First-principles data

When Ca substituting for In (Ca<sub>In</sub>) in indium gallium zinc oxide (ZnInGaO<sub>4</sub>) in R3m is calculated with r2SCAN, the Bader charge of the Ca atom (defect charge -1) is 1.58 e. We ran r²SCAN+rVV10 on a top Ca atom (originally bonded to 5 O) on (100)-oriented CaO with a clean surface (1.37 nm² supercell) and found that its Bader charge of the Ca atom is 1.54 e and its length of the Ca atom's shortest bond to the surface is 2.35 Å.